First-principles data

When tetrakis(dimethylamido)zirconium adsorbed on a full inhibitor layer of bis(dimethylamino)dimethylsilane (bound by SiMe2(NMe2)2 + H* → SiC4H12N* + C2H7N; 2.1 per nm²), less one molecule per cell, on amorphous SiO2 with 4.1 OH per nm² (1.45 nm² cell, gas at 10 Pa) is calculated with transition-state theory on rev-vdW-DF2//r2SCAN+rVV10 (remark: not checked against measurements; one patch of a glass that a learned potential made; the reference layer relaxed to a lower form; the slab has a lower form; with estimated vibrations), the log₁₀ of the equilibrium fractional surface coverage of the undissociated molecule at 250 °C, reactions excluded is -9.3.